Simulation summary

amorphous SiO2 with 4.1 Si-CH3 per nm², surface C atom (bonded to 4 H; 2.3 Å below the adsorbate-free surface's top heavy atom) beside reacted atomic H (turned into CH4 (with CH3 from the slab, with no bond to the surface)), coverage 0.69 per nm² / HSE06 ΔSCF on r2SCAN+rVV10 geometries (remark: its lab check passed, but had no case like this; one small patch, and a learned potential made the glass; other products may be lower) / BE(C 1s) relative to E_vac of the surface prior to adsorption (single-line experimental calibration): 289.03 eV